First-principles data

DFT-r2SCAN predicts that a (102) slab of CdIn2GeAs4 (space group I-42m) (remark: on (102), next to As and In) has an activation barrier Ea for H2(ads) dissociation calculated with the r2SCAN functional of 0.69 eV, a dissociative adsorption barrier of gas-phase H2 (r2SCAN) of 0.638 eV, an energy of dissociatively adsorbed H2 with adjacent fragments, using the r²SCAN functional of -0.08 eV and a r2SCAN TS energy for H2 dissociation relative to the gas-phase molecule and clean surface of 0.64 eV.
DFT-r2SCAN predicts that a (10-11) slab of hexagonal niobium diboride (remark: on (10−11), next to B and Nb) has an activation barrier Ea for H2(ads) dissociation calculated with the r2SCAN functional of 0.41 eV, a dissociative adsorption barrier of gas-phase H2 (r2SCAN) of 0.072 eV, an energy of dissociatively adsorbed H2 with adjacent fragments, using the r²SCAN functional of -0.19 eV and a r2SCAN TS energy for H2 dissociation relative to the gas-phase molecule and clean surface of 0.07 eV.
DFT-r2SCAN gives a (11-22) slab of Ti6ON (space group P-31c) (remark: on (11−22), next to Ti) an activation barrier Ea for H2(ads) dissociation calculated with the r2SCAN functional of 0.07 eV, an energy of dissociatively adsorbed H2 with adjacent fragments, using the r²SCAN functional of -2.80 eV and a r2SCAN TS energy for H2 dissociation relative to the gas-phase molecule and clean surface of -0.28 eV.
DFT-r2SCAN predicts that a (410) slab of YRh4Ge2 (space group Pnma) (remark: on (410), next to Rh) has an activation barrier Ea for H2(ads) dissociation calculated with the r2SCAN functional of 0.00 eV, an energy of dissociatively adsorbed H2 with adjacent fragments, using the r²SCAN functional of -0.87 eV and a r2SCAN TS energy for H2 dissociation relative to the gas-phase molecule and clean surface of -0.47 eV.
DFT-r2SCAN predicts that the (210) surface of NbGe (space group Pnma) (remark: on (210), next to Nb) has an activation barrier Ea for H2(ads) dissociation calculated with the r2SCAN functional of 0.56 eV, a dissociative adsorption barrier of gas-phase H2 (r2SCAN) of 0.267 eV, an energy of dissociatively adsorbed H2 with adjacent fragments, using the r²SCAN functional of 0.16 eV and a r2SCAN TS energy for H2 dissociation relative to the gas-phase molecule and clean surface of 0.27 eV.
DFT-r2SCAN gives a (10-11) slab of nine-layer rhombohedral barium ruthenate (remark: on the second side of (10−11), next to O and Ru) an activation barrier Ea for H2(ads) dissociation calculated with the r2SCAN functional of 0.67 eV, a dissociative adsorption barrier of gas-phase H2 (r2SCAN) of 0.049 eV, an energy of dissociatively adsorbed H2 with adjacent fragments, using the r²SCAN functional of -1.15 eV and a r2SCAN TS energy for H2 dissociation relative to the gas-phase molecule and clean surface of 0.05 eV.
DFT-r2SCAN predicts that a (103) slab of DyCu2Ge2 (space group I4/mmm) (remark: on (103), next to Dy and Ge) has an activation barrier Ea for H2(ads) dissociation calculated with the r2SCAN functional of 0.73 eV, a dissociative adsorption barrier of gas-phase H2 (r2SCAN) of 0.546 eV, an energy of dissociatively adsorbed H2 with adjacent fragments, using the r²SCAN functional of -0.22 eV and a r2SCAN TS energy for H2 dissociation relative to the gas-phase molecule and clean surface of 0.55 eV.
DFT-r2SCAN predicts that the (110) surface of Ga8As7N (space group F-43m) (remark: on the Ga3As4 side of (110), next to As and Ga) has an activation barrier Ea for H2(ads) dissociation calculated with the r2SCAN functional of 0.77 eV, a dissociative adsorption barrier of gas-phase H2 (r2SCAN) of 0.719 eV and a r2SCAN TS energy for H2 dissociation relative to the gas-phase molecule and clean surface of 0.72 eV.
DFT-r2SCAN predicts that a (110) slab of chalcopyrite magnesium silicon phosphide (remark: on (110), next to Mg and P) has an activation barrier Ea for H2(ads) dissociation calculated with the r2SCAN functional of 0.67 eV, a dissociative adsorption barrier of gas-phase H2 (r2SCAN) of 0.525 eV, an energy of dissociatively adsorbed H2 with adjacent fragments, using the r²SCAN functional of 0.52 eV and a r2SCAN TS energy for H2 dissociation relative to the gas-phase molecule and clean surface of 0.53 eV.
DFT-r2SCAN predicts that a (11-20) slab of CdAlAsSe (space group R3m) (remark: on (11−20), next to Al and As) has an activation barrier Ea for H2(ads) dissociation calculated with the r2SCAN functional of 1.02 eV, a dissociative adsorption barrier of gas-phase H2 (r2SCAN) of 0.96 eV, an energy of dissociatively adsorbed H2 with adjacent fragments, using the r²SCAN functional of -0.36 eV and a r2SCAN TS energy for H2 dissociation relative to the gas-phase molecule and clean surface of 0.96 eV.
DFT-r2SCAN predicts that the (010) surface of Cu2V6O15 (space group P-1) (remark: on (010), next to O and V) has an activation barrier Ea for H2(ads) dissociation calculated with the r2SCAN functional of 0.34 eV, a dissociative adsorption barrier of gas-phase H2 (r2SCAN) of 0.143 eV, an energy of dissociatively adsorbed H2 with adjacent fragments, using the r²SCAN functional of -0.30 eV and a r2SCAN TS energy for H2 dissociation relative to the gas-phase molecule and clean surface of 0.14 eV.
DFT-r2SCAN predicts that the (100) surface of Ti3InO (space group Pm-3m) (remark: on the Ti2O side of (100), next to Ti) has an activation barrier Ea for H2(ads) dissociation calculated with the r2SCAN functional of 0.23 eV, a r2SCAN TS energy for H2 dissociation relative to the gas-phase molecule and clean surface of -0.25 eV and an energy of dissociatively adsorbed H2 with adjacent fragments, using the r²SCAN functional of -1.86 eV.